With DFT (PBEsol), we obtain for orthorhombic TiRu2PtAl2 [Cmmm] a bulk modulus B of 223 GPa.
Calculations on orthorhombic Ga3AlP2N2 [Cmm2] with PET-OMAD-S (machine-learned potential) yield a VRH shear modulus G of 61.26 GPa, a Hill-averaged Young's modulus of 156.4 GPa, a polycrystalline Poisson's ratio ν (Hill average) of 0.276, a Vickers hardness (empirical model) of 9.251 GPa, a polycrystalline P-wave velocity of 6.674 km/s and an aggregate shear-wave velocity VS of 3.710 km/s.
With r2SCAN meta-GGA, we obtain for hexagonal WPd3 [P6_3/mmc] (remark: without LO-TO splitting) a highest optical phonon frequency at Γ of 238 cm⁻¹.
Calculations on Hf2SiGeO8 [I-4m2] with r2SCAN meta-GGA yield a crystal density of 7.295 g/cm³, a mean NN distance of 1.754 Å, a cell length a of 6.607 Å, a lattice constant c of 6.108 Å, a mean bond length at the Si site for 4-fold coordination of 1.632 Å and a mean bond length at the Ge site for 4-fold coordination of 1.735 Å.
Calculations on tetragonal CoGa2 [P4/mmm] (biaxially strained by -1% in the (110) plane) with DFT (PBEsol) yield a density of states within about 0.2 eV of the Fermi energy of 0.534 states/eV per atom, a mean Fermi velocity ⟨vF⟩ of 5.393 10⁵ m/s, a ħω_p (directional average) of 5.902 eV, a bulk resistivity × MFP, directional mean of 9.077 10⁻¹⁶ Ω m², a strain energy per atom of 2.148 meV per atom and a mean in-plane stress σ∥ (positive = tensile) of -2.438 GPa.
Calculations on CaSc2ZrO6 [R3] (at 5 GPa) with HSE06 hybrid DFT yield a calculated band gap Eg of 6.1 eV.
With DFT (PBEsol), we obtain for orthorhombic CoGe2 [Cmce] a mean atomic volume of 14 Å³/atom.
With r2SCAN meta-GGA, we obtain for tetragonal Sr2ZnO2ClBr [I4mm] a cell length a of 4.072 Å, a lattice constant c of 16.17 Å, a crystal density of 4.805 g/cm³ and a mean NN distance of 2.438 Å.
With r2SCAN+SOC, we obtain for Cd4ZnS2Se3 [Imm2] a mean atomic volume of 26 Å³/atom.
Calculations on rhombohedral Ge3Si11 [R3m] with DFT (PBEsol) yield an aggregate shear-wave velocity VS of 4.432 km/s and a Debye temperature derived from elastic moduli of 533.2 K.
Calculations on Sr3Ca5N4F4 [Cm] with DFT (PBEsol) yield a static dielectric constant of 22.
With r2SCAN meta-GGA, we obtain for YSF [Pnma] a lowest optical phonon frequency at Γ (imaginary shown as negative) of 70.99 cm⁻¹, a κl,avg (300 K) of 6.829 W m-1 K-1 and a directionally averaged lattice thermal conductivity at 300 K without isotope scattering of 6.839 W m-1 K-1.
With HSE06 hybrid DFT, we obtain for V2Pd [P4/nmm] (at 6 GPa) a mean atomic volume of 13 Å³/atom.
Calculations on rhombohedral In4GaPAs4 [R3m] with r2SCAN meta-GGA yield a ΔHf of -0.4 eV/atom.
With r2SCAN+SOC, we obtain for TaMo7 [Im-3m] a density of states within about 0.2 eV of the Fermi energy of 0.560 states/eV per atom.
Calculations on LiSrSb [P4/nmm] with HISS+SOC yield a calculated direct gap Eg,dir of 1.266 eV, a hole effective mass (harmonic mean over directions) of 0.264 m₀, a VRH shear modulus G of 26.24 GPa, a Hill-averaged Young's modulus of 63.27 GPa, an elastic modulus C11 of 78.55 GPa and an elastic modulus C12 of 13.60 GPa.
With HSE06 hybrid DFT, we obtain for SrAg5Cd [I-4m2] (on the lattice of SrAg5In) a density of states within about 0.2 eV of the Fermi energy of 0.381 states/eV per atom.
Calculations on AgNiP [P4/nmm] with DFT (PBEsol) yield a ΔHf of -0.2 eV/atom.
Calculations on orthorhombic LuCoC2 [Amm2] ([001]–[010] shear strain: +1.5%) with PET-OMat-S (machine-learned potential) (remark: without LO-TO splitting) yield a highest optical phonon frequency at Γ of 1329 cm⁻¹.
With SOGGA, we obtain for monoclinic KRb3AuICl2 [Pm] an electron band mass of 0.73 m₀.
With rigid-ion Morse (force field), we obtain for Mg2TiO4 [P-3m1] (+1.5% shear strain between [1-100] and [0001]) a strain energy per atom of 0.383 meV per atom and a shearing stress of 0.698 GPa.
With PET-OMat-S (machine-learned potential), we obtain for tetragonal HfTi3Zn2 [P4mm] a bulk modulus B of 104 GPa.
Calculations on orthorhombic Sr3CaS4 [Cmmm] with DSH yield a calculated band gap Eg of 4.3 eV.
With DFT-LDA, we obtain for trigonal InAlMo2O8 [P-3m1] a calculated direct gap Eg,dir of 3.324 eV.